## monoclinic HfO₂ (P2₁/c, no. 14), native Hf interstitial (Hfᵢ), spin state with total moment 0 μB for defect charge +2 and 1 μB for defect charge +1
r2SCAN + one-dimensional multiphonon theory with HSE06 coupling results
remark: a lower electronic state was found; from an extrapolated curve; near or past the s-wave limit, so it only shows fast capture; such values missed their lab check badly, and real capture can be far faster
direct multiphonon capture cross-section at 300 K (electron capture at charge +2): 1.9e-13 cm²